DFT results

SiH4* → SiH3* + H* on Mo(321) precovered with 10.8 F/nm², 1.11 nm² surface supercell | RPBE//rev-vdW-DF2 (remark: the saddle has no imaginary mode on a rigid slab; the layer rearranges into a higher form than its reference, and a lower one may exist; the clean surface's value is doubtful) | E_TS(covered) − E_TS(clean), both relative to the gas phase 1.83 eV